{"formula": "NiRuF6", "sg": "P312", "case": "-1% uniaxial strain along [1-100]", "xc": "HSE06 hybrid DFT", "net spin moment [μB/atom]": 0.50}
{"formula": "ordered Cd0.8Zn0.2Se0.2Te0.8", "sg": "I-4m2, no. 119", "xc": "Stillinger-Weber (force field)", "incompressibility [GPa]": 47}
{"formula": "ordered SrRhGe0.5Si0.5", "sg": "P4mm, no. 99", "case": "-2% biaxial strain in the (001) plane", "xc": "MS2", "DOS near EF (about ±0.2 eV) [states/eV per atom]": 0.511}
{"formula": "Bi2La2SSc4", "sg": "Cm, no. 8", "xc": "r2SCAN+D3(BJ)", "atomic volume [Å³/atom]": 26.6}
{"formula": "LiNaS2Zn", "sg": "P3m1, no. 156", "case": "-0.75% biaxial strain in the (0001) plane", "xc": "HSE06 hybrid DFT", "atomic volume [Å³/atom]": 18.2}
{"formula": "CoTi6W5", "sg": "Immm, no. 71", "xc": "DFT (PBEsol)", "atomic volume [Å³/atom]": 15.0}
{"formula": "AlAs3In5Sb3", "sg": "P3m1, no. 156", "xc": "DFT (PBEsol)", "remark": "without LO-TO splitting", "ω_max(Γ) [cm⁻¹]": 314}
{"formula": "Ga2TeSe", "sg": "P63mc", "xc": "PET-MAD-S 1.6+D3(BJ) (machine-learned potential)", "stiffness matrix element C44 [GPa]": 9.47, "ν (Hill average)": 0.243}
{"formula": "Cu5O8", "sg": "F-43m", "xc": "r2SCAN meta-GGA", "remark": "doubtful", "DOS near EF (about ±0.4 eV) [states/eV per atom]": 0.495, "spin polarization near the Fermi level [%]": 87.88, "largest on-site spin moment [Bohr magnetons]": 0.737}
{"formula": "Cs2KMoCl6", "sg": "Fm-3m", "xc": "DFT (PBEsol)", "remark": "doubtful", "conduction-band effective mass [m₀]": 1.79}
{"formula": "AuO2Rb5Se", "sg": "P4/mmm, no. 123", "xc": "GW (G0W0@HSE06)", "calculated band gap [eV]": 2.80}
{"formula": "mitrofanovite Pt3Te4", "sg": "R-3m, no. 166", "xc": "MACE-MPA-0 (machine-learned potential)", "remark": "doubtful: it includes the strain energy of another functional's geometry", "formation energy per atom [eV/atom]": -0.40}